S2Se4Sn2Zr (C2/m) was studied in rVV10, where its lowest Γ-point phonon frequency excluding acoustic modes (imaginary reported as negative) equals 19.34 cm⁻¹.
Within hybrid DFT (HSE06), AlC2Ga3O2 (Fmm2) is found to have an average distance between Ga and its 4 nearest neighbours of 2.005 Å.
Al2In2O8Sn (C2/m) was studied in DFT-PBEsol, where its aggregate shear-wave velocity VS equals 3.407 km/s and its Debye temperature (elastic) equals 486.2 K.
CaSnN2 (I-42d) was studied in DFT (r2SCAN), where its enthalpy of formation equals -0.6 eV atom⁻¹.
YNbS4 (C2/c) was studied in DFT-PBEsol, where its lowest Γ-point phonon frequency excluding acoustic modes (imaginary reported as negative) equals 77.59 cm⁻¹.
Within DFT (r2SCAN), N2SSc3 (Immm) (remark: without LO-TO splitting) is found to have a highest optical phonon frequency at Γ of 497 cm⁻¹.
Li2PbSe2 (P-3m1) was studied in DFT-PBEsol, where its enthalpy of formation equals -0.9 eV atom⁻¹.
Ba2MgS4Sr (P2/m) was studied in DFT-PBEsol, where its enthalpy of formation equals -1.9 eV atom⁻¹.
Within DFT-PBEsol, BaCaF2 (C2/m) is found to have a volume per atom of 26 Å³ per atom.
Within LAK, Ga4NAs2Sb (I-4) (remark: doubtful: it includes the strain energy of another functional's geometry) is found to have an enthalpy of formation of -0.3 eV atom⁻¹.
Within ωB97X, double perovskite AlO6Sr2Ta (+2.4% uniaxial strain along [001], other dimensions held) is found to have a theoretical Eg of 10.3 eV.
BaZnCd3 (I4mm) was studied in MS1, where its enthalpy of formation equals -0.3 eV atom⁻¹.